Relaxed structures from a DFT study of the etch step (*Ge)3GeH + NF2(g) → (*Ge)3Ge• + NHF2(g) (NF2• taking H) on Ge(111), with one H on each top Ge atom

They can include metastable forms, forms that only their symmetry keeps from distorting, and reference structures, such as a clean host or a free molecule. Many lattices were held, and may come from another functional. Learned potentials proposed many of the starting structures, and made any amorphous part.

A slab (2 F, 54 Ge, 18 H and 1 N atoms, net moment 1 μB), relaxed in r2SCAN+rVV10 with the first 27 atoms held:
75
Lattice="11.9997 0 0 -5.9999 10.3921 0 0 0 25" pbc="T T F"
H 0 0 6
H 4 0 6
H 8 0 6
H -2 3.464 6
H 2 3.464 6
H 6 3.464 6
H -4 6.928 6
H 0 6.928 6
H 4 6.928 6
Ge 0 0 7.541
Ge 4 0 7.541
Ge 8 0 7.541
Ge -2 3.464 7.541
Ge 2 3.464 7.541
Ge 6 3.464 7.541
Ge -4 6.928 7.541
Ge 0 6.928 7.541
Ge 4 6.928 7.541
Ge 0 2.309 8.358
Ge 4 2.309 8.358
Ge 8 2.309 8.358
Ge -2 5.773 8.358
Ge 2 5.773 8.358
Ge 6 5.773 8.358
Ge -4 9.237 8.358
Ge 0 9.237 8.358
Ge 4 9.237 8.358
Ge -0.001 2.311 10.797
Ge 4 2.313 10.796
Ge 7.999 2.312 10.796
Ge -2 5.774 10.796
Ge 1.999 5.775 10.796
Ge 6 5.779 10.799
Ge -4.002 9.239 10.798
Ge 0 9.241 10.793
Ge 4.001 9.239 10.798
Ge 2.002 1.157 11.615
Ge 6.001 1.157 11.616
Ge 10 1.156 11.615
Ge 0.001 4.619 11.615
Ge 4.002 4.621 11.617
Ge 8 4.62 11.615
Ge -1.997 8.085 11.609
Ge 2 8.085 11.609
Ge 6.001 8.085 11.63
Ge -1.998 8.084 14.05
Ge 1.998 8.084 14.049
Ge 2.002 1.155 14.058
Ge 6.001 1.156 14.059
Ge 10 1.156 14.058
Ge 0.001 4.62 14.059
Ge 4 4.62 14.061
Ge 8.001 4.621 14.058
Ge 5.999 8.083 14.082
Ge 0.002 0.006 14.847
Ge -1.998 3.464 14.843
Ge 2.002 3.464 14.843
Ge 6.003 3.465 14.844
Ge -3.989 6.928 14.844
Ge 0.002 6.93 14.839
Ge 3.991 6.927 14.844
Ge -1.997 10.391 14.841
Ge 2.003 10.39 14.842
H 0.006 0.027 16.396
H -1.996 3.461 16.393
H 2.005 3.461 16.394
H 6.007 3.458 16.395
H -3.943 6.92 16.391
H 0.005 6.931 16.39
H 3.942 6.92 16.385
H -1.995 10.383 16.392
H 2.007 10.382 16.393
F 5.994 8.073 17.997
F 5.984 5.945 18.118
N 5.475 7.049 18.725

A slab (2 F, 54 Ge, 18 H and 1 N atoms, net moment 1 μB), relaxed in r2SCAN+rVV10 with the first 27 atoms held:
75
Lattice="11.9997 0 0 -5.9999 10.3921 0 0 0 25" pbc="T T F"
H 0 0 6
H 4 0 6
H 8 0 6
H -2 3.464 6
H 2 3.464 6
H 6 3.464 6
H -4 6.928 6
H 0 6.928 6
H 4 6.928 6
Ge 0 0 7.541
Ge 4 0 7.541
Ge 8 0 7.541
Ge -2 3.464 7.541
Ge 2 3.464 7.541
Ge 6 3.464 7.541
Ge -4 6.928 7.541
Ge 0 6.928 7.541
Ge 4 6.928 7.541
Ge 0 2.309 8.358
Ge 4 2.309 8.358
Ge 8 2.309 8.358
Ge -2 5.773 8.358
Ge 2 5.773 8.358
Ge 6 5.773 8.358
Ge -4 9.237 8.358
Ge 0 9.237 8.358
Ge 4 9.237 8.358
Ge 0.001 2.297 10.796
Ge 3.999 2.297 10.797
Ge 8 2.298 10.796
Ge -2 5.761 10.796
Ge 1.998 5.76 10.796
Ge 6 5.762 10.798
Ge -4.001 9.223 10.798
Ge 0.001 9.227 10.794
Ge 4.001 9.223 10.798
Ge 2.001 1.14 11.616
Ge 6.002 1.142 11.613
Ge 10.001 1.14 11.612
Ge 0.001 4.605 11.616
Ge 4.001 4.606 11.617
Ge 8.001 4.605 11.617
Ge -1.996 8.069 11.611
Ge 2.001 8.068 11.612
Ge 6.001 8.067 11.625
Ge 2.007 1.145 14.06
Ge 6.006 1.145 14.056
Ge 10.005 1.145 14.054
Ge 0.009 4.61 14.06
Ge 4.009 4.609 14.061
Ge 8.01 4.61 14.06
Ge -1.992 8.074 14.052
Ge 2.006 8.072 14.057
Ge 6.006 8.072 14.076
Ge -1.989 3.453 14.843
Ge 2.011 3.455 14.847
Ge 6.011 3.454 14.843
Ge -3.983 6.918 14.844
Ge 0.007 6.919 14.844
Ge 4.002 6.917 14.848
Ge -5.994 10.387 14.846
Ge -1.991 10.382 14.842
Ge 2.008 10.381 14.839
H 0.006 0.013 16.396
H -1.988 3.45 16.394
H 6.011 3.448 16.393
H 2.015 3.457 16.398
H -3.942 6.918 16.39
H 0.01 6.923 16.394
H 3.973 6.916 16.393
H -1.987 10.379 16.393
H 2.013 10.379 16.389
F 6.112 8.077 18.113
F 6.111 5.948 18.191
N 5.387 7.028 18.584

A slab (2 F, 54 Ge, 18 H and 1 N atoms, net moment 1 μB), relaxed in r2SCAN+rVV10 with the first 27 atoms held:
75
Lattice="11.9997 0 0 -5.9999 10.3921 0 0 0 25" pbc="T T F"
H 0 0 6
H 4 0 6
H 8 0 6
H -2 3.464 6
H 2 3.464 6
H 6 3.464 6
H -4 6.928 6
H 0 6.928 6
H 4 6.928 6
Ge 0 0 7.541
Ge 4 0 7.541
Ge 8 0 7.541
Ge -2 3.464 7.541
Ge 2 3.464 7.541
Ge 6 3.464 7.541
Ge -4 6.928 7.541
Ge 0 6.928 7.541
Ge 4 6.928 7.541
Ge 0 2.309 8.358
Ge 4 2.309 8.358
Ge 8 2.309 8.358
Ge -2 5.773 8.358
Ge 2 5.773 8.358
Ge 6 5.773 8.358
Ge -4 9.237 8.358
Ge 0 9.237 8.358
Ge 4 9.237 8.358
Ge -0.002 2.298 10.796
Ge 3.997 2.293 10.794
Ge 7.999 2.304 10.795
Ge -1.999 5.764 10.795
Ge 2 5.763 10.8
Ge 5.998 5.765 10.801
Ge -4 9.228 10.795
Ge -0.005 9.234 10.791
Ge 4.001 9.228 10.801
Ge 1.999 1.142 11.614
Ge 6.001 1.145 11.612
Ge 9.998 1.145 11.617
Ge 0.001 4.605 11.615
Ge 4.001 4.607 11.614
Ge 8.001 4.611 11.617
Ge -1.998 8.073 11.608
Ge 1.999 8.074 11.609
Ge 5.999 8.071 11.624
Ge -2.003 8.072 14.046
Ge 2 1.143 14.056
Ge 5.999 1.145 14.051
Ge 10.001 1.141 14.06
Ge 0.002 4.607 14.058
Ge 4.005 4.604 14.072
Ge 8.003 4.61 14.06
Ge 1.993 8.075 14.064
Ge 6.005 8.071 14.087
Ge 2.001 3.45 14.844
Ge 6.009 3.447 14.847
Ge 10.002 3.451 14.84
Ge -0.007 6.917 14.838
Ge 3.992 6.917 14.828
Ge -1.998 10.379 14.835
Ge 1.998 10.384 14.843
Ge -3.988 6.914 14.854
Ge -5.996 10.386 14.851
H 0.013 0.021 16.398
H 2 3.444 16.394
H 6.017 3.415 16.393
H -1.993 3.452 16.39
H -3.937 6.92 16.398
H -0.011 6.92 16.388
H -1.992 10.376 16.384
H 1.995 10.385 16.393
H 4.325 6.927 17.32
F 5.788 5.81 17.688
F 5.772 8.006 17.843
N 4.983 6.878 18.133

A slab (2 F, 54 Ge, 18 H and 1 N atoms, net moment 1 μB), relaxed in r2SCAN+rVV10 with the first 27 atoms held:
75
Lattice="11.9997 0 0 -5.9999 10.3921 0 0 0 25" pbc="T T F"
H 0 0 6
H 4 0 6
H 8 0 6
H -2 3.464 6
H 2 3.464 6
H 6 3.464 6
H -4 6.928 6
H 0 6.928 6
H 4 6.928 6
Ge 0 0 7.541
Ge 4 0 7.541
Ge 8 0 7.541
Ge -2 3.464 7.541
Ge 2 3.464 7.541
Ge 6 3.464 7.541
Ge -4 6.928 7.541
Ge 0 6.928 7.541
Ge 4 6.928 7.541
Ge 0 2.309 8.358
Ge 4 2.309 8.358
Ge 8 2.309 8.358
Ge -2 5.773 8.358
Ge 2 5.773 8.358
Ge 6 5.773 8.358
Ge -4 9.237 8.358
Ge 0 9.237 8.358
Ge 4 9.237 8.358
Ge 0.004 2.316 10.795
Ge 4.005 2.315 10.793
Ge 8.004 2.315 10.795
Ge -1.997 5.779 10.796
Ge 2.004 5.78 10.795
Ge 6.005 5.784 10.798
Ge -3.999 9.242 10.799
Ge 0.003 9.243 10.795
Ge 4.006 9.243 10.798
Ge 2.008 1.161 11.61
Ge 6.006 1.16 11.613
Ge 10.006 1.161 11.615
Ge 0.006 4.625 11.614
Ge 4.007 4.624 11.608
Ge 8.005 4.625 11.614
Ge -1.995 8.088 11.614
Ge 2.006 8.089 11.615
Ge 6.005 8.09 11.634
Ge 4.004 4.619 14.048
Ge 2.008 1.161 14.051
Ge 6.006 1.157 14.056
Ge 10.005 1.158 14.058
Ge 0.003 4.621 14.057
Ge 8.003 4.622 14.057
Ge -1.996 8.086 14.058
Ge 2.003 8.084 14.059
Ge 6.004 8.088 14.086
Ge 0.011 0.015 14.847
Ge 4.006 0.003 14.841
Ge 8.006 0.001 14.843
Ge -1.996 3.467 14.842
Ge 2.006 3.467 14.839
Ge 6.003 3.467 14.84
Ge 0.004 6.929 14.843
Ge 3.998 6.92 14.84
Ge -3.989 6.927 14.851
H 4.006 0.002 16.391
H 8.002 0.002 16.393
H 0.03 0.055 16.393
H -1.993 3.466 16.393
H 2.014 3.466 16.389
H 6.001 3.467 16.391
H -3.963 6.912 16.4
H 0.009 6.927 16.393
H 3.965 6.871 16.382
F 5.977 8.07 17.991
F 4.143 9.154 18.112
N 4.759 8.044 18.596
